First-principles data

formula & functional & remark & wetting energy per atom for monolayer 1 (relative to unstrained bulk metal, negative if wetting is favorable) [eV] & energy cost per atom of growing monolayer 2 from strain-free bulk metal [eV] & energy cost per atom of growing monolayer 3 from strain-free bulk metal [eV] & change in surface energy on adding the first monolayer, relative to the bulk metal [J/m^2] & binding energy per atom of the first monolayer relative to free atoms (positive = bound) [eV] & first-monolayer subsurface energy relative to the surface overlayer, per atom (negative if burial is favoured) [eV] \\
\hline
pseudomorphic Re on Ag(111) & PBEsol & the same calculation in r2SCAN+rVV10 missed its lab check on wetting & 2.16 & -0.73 & 0.44 & 4.85 & 6.63 & -0.46 \\